| Formula | Symmetry | System | Method | Nearest-neighbour Co–S distance, charge state +2 [angstrom] | Nearest-neighbour Co–S distance, charge state 0 [angstrom] |
|---|---|---|---|---|---|
| Zn4SeS3 | P-43m | Co in an interstitial position (Co_i), ordered alloy | r2SCAN | 2.31 | 2.21 |